When ordered WSe0.25S0.5Te1.25 in Cm is calculated with PET-OMat-S (machine-learned potential) (remark: doubtful: it includes the strain energy of another functional's geometry), the enthalpy of mixing ΔH_mix from the Cm end members W4Se3Te5 and W4S3Te5 is 0.572 meV per atom.